Crystal & Symmetry & System & Theory & Remark & Result \\
\hline
SnPbSe2 & R-3m, No. 166 & -3.6% biaxial strain in the (10-10) plane, other dimensions held & DFT-PBEsol & without LO-TO splitting & highest zone-center phonon 158 cm⁻¹ \\
Fe4Co3Pt & P4/mmm, No. 123 & - & PET-OMat-S (machine-learned potential) & - & bulk modulus 177 GPa \\
Ge4SSe2Te & Pm, No. 6 & +4.5% uniaxial strain along [001], other dimensions held & rev-vdW-DF2 & - & electron effective mass 0.29 electron masses \\
HfZrVN3 & P3m1, No. 156 & - & DFT-PBE & doubtful & volume 10.9 Å³ per atom \\
Pb2TiHfO6 & Amm2 & - & PW91 & - & hole mass (harmonic mean over directions) 0.547 m_e \\
CuCo2O2S2 & Imma, No. 74 & +1% uniaxial strain along [001], other dimensions held & DFT-PBEsol & - & mean distance to the nearest neighbour 2.025 Å; shortest distance from Cu to its first shell of neighbours 2.080 Å; longest distance from Cu to its first shell of neighbours 2.242 Å \\
Fe2PtPd & Cmmm, No. 65 & - & SevenNet-0 (machine-learned potential) & - & shear modulus (Hill average) 59.67 GPa; Young's modulus (Hill average) 155.1 GPa; Poisson's ratio (Hill average) 0.300; longitudinal speed of sound in a polycrystal 4.102 km/s; transverse speed of sound in a polycrystal 2.193 km/s; elastic Debye temperature 303.8 K \\
CdZnSn2O6 & R3, No. 146 & R3 order with 100% unlike pairs & MACE-MPA-0 (machine-learned potential) & - & energy relative to the R3 order with 46% unlike pairs 13.80 meV/atom \\